{"compound": "CoNi2Rh", "space_group": "I4/mmm", "method": "DFT (r2SCAN)", "N_3d(E_F) of Co in states/(eV·Co atom)": 0.82, "N_3d(E_F) of Ni in states/(eV·Ni atom)": 0.56, "N_4d(E_F) of Rh in states/(eV·Rh atom)": 0.67}
{"compound": "Nb2V4Zn3N3", "space_group": "C2/c", "method": "DFT (r2SCAN)", "N_4d(E_F) of Nb in states/(eV·Nb atom)": 0.69, "N_3d(E_F) of V in states/(eV·V atom)": 0.93, "N_3d(E_F) of Zn in states/(eV·Zn atom)": 0.023, "N_2p(E_F) of N in states/(eV·N atom)": 0.095}